When monoclinic Sc$_{3}$Ni$_{4}$Zn$_{2}$ [C2/m, No. 12] is calculated with r2SCAN+rVV10, the V/N is 14.5 Å³/atom.